DFT results

At the MS0 level, Mg2Sc6CO in Fm-3m shows a calculated band gap of 0.0 eV.